First-principles data

1. O-site F dopant in low-density a-InGaZnO₄ (5.53 g/cc), O site with Ga–O = 1.90 Å, Zn–O = 2.02, 2.12 Å and In–O = 2.11 Å before defect formation: HSE06 (relaxed in HSE06) (remark: a learned potential made the glass; not checked against measurements; one site in one model; the ion has left its site, so it's more like an interstitial near a neutral vacancy; includes a lasting rearrangement of the glass) transition level below conduction band (+1/-1) -0.32 eV